Computed values

TaKO2 (No. 160) | SevenNet-l3i5 (machine-learned potential) | elastic tensor component C44 56.21 GPa | Poisson's ratio ν_H in the Hill approximation 0.302 | longitudinal sound speed in the polycrystalline material 5.622 km s⁻¹ | v_t (polycrystal) 2.993 km s⁻¹ | Debye temperature Θ_D from the average sound velocity 425.4 K
Cd2BaCs2Se4 (No. 12) | DFT-PBEsol | formation energy -1.16 eV atom⁻¹
CaO2 (No. 139), at 8 GPa | DFT (LDA) | V/N 10.5 Å³ per atom
In3Al2P5 (R3m), -3% biaxial strain in the (11-20) plane | DFT-r2SCAN | average electron effective mass 0.40 m_0
NiPt2La3Mg3 (No. 189) | DFT-r2SCAN | formation energy -0.73 eV atom⁻¹
Zr3Pd4As4 (I-42m), on the lattice of Zr3Pd4Sb4 | DFT-PBEsol | computed direct band gap 0.784 eV
PtCu (C2) | DFT-PBEsol | V/N 13.4 Å³ per atom
LiH4PCO3 (No. 14), -1.2% uniaxial strain along [010] | r²SCAN+D3(BJ)-ATM | average electron effective mass 0.61 m_0
CdP2 (No. 33), +2% biaxial strain in the (100) plane, other dimensions held | GLLB-SC | average electron effective mass 0.58 m_0
Sc2Fe6N (No. 123) | DFT (LDA) | magnetic moment 1.04 μ_B/atom
Sn2CoNiSr (No. 129), -1% biaxial strain in the (001) plane | DFT-r2SCAN | V/N 20.5 Å³ per atom
PtHf8 (No. 139) | DFT-PBEsol (remark: without LO-TO splitting) | highest Γ-point phonon frequency 148 1/cm